Computed values

| Compound | Symmetry | Case | Theory | Remark | Surface energy [J/m2] |
|---|---|---|---|---|---|
| Dy2Se2S | Immm | (010) surface | r2SCAN+rVV10 | - | 0.62 |
| O$_{4}$Sc$_{2}$Zn(111) slab | Fd$\bar{3}$m | - | r2SCAN+rVV10 | - | 1.75 |
| OSc$_{3}$Zr(100) slab | P4/mmm | - | r²SCAN | - | 1.18 |
| Zr3SnO8 | I-42m | (001) surface | r2SCAN+rVV10 | - | 1.55 |
| Ba$_{2}$CaO$_{15}$Sr$_{2}$Ti$_{5}$(110) slab | Amm2 | - | r²SCAN | - | 1.29 |
| O$_{9}$Sr$_{2}$Ta$_{5}$(100) slab | P4/mmm | - | r²SCAN | - | 1.44 |
| BeHg$_{3}$Se$_{4}$(001) slab | I$\bar{4}$2m | - | r²SCAN | - | 0.21 |
| Co$_{3}$SiTa$_{2}$(11$\bar{2}$2) slab | P6$_{3}$/mmc | - | r²SCAN | - | 2.77 |
| Ga$_{16}$Hf$_{6}$Rh$_{7}$(100) slab | Fm$\bar{3}$m | - | r²SCAN | - | 1.65 |
| O$_{3}$SiSn(100) slab | P2/c | - | r2SCAN+rVV10 | perhaps lowered by a distortion | 0.73 |
| AuIn$_{2}$Y(114) slab | I4/mmm | - | r²SCAN | - | 0.89 |
| Ni$_{3}$Sn$_{4}$(201) slab | C2/m | NM calculation | r²SCAN | - | 1.05 |
| CeTl₂Se₃ | P2₁/m | (100) surface plane | r2SCAN+rVV10 | - | 0.27 |
| Al$_{2}$Sr$_{3}$Zn$_{4}$(001) slab | C2/m | - | GGA-PBEsol | - | 0.55 |
| Cd$_{2}$Na$_{7}$(12$\bar{3}$3) slab | P$\bar{3}$m1 | - | r2SCAN+rVV10 | - | 0.38 |
| MgMnO$_{7}$P$_{2}$(110) slab | C2 | - | r2SCAN+U | - | 0.60 |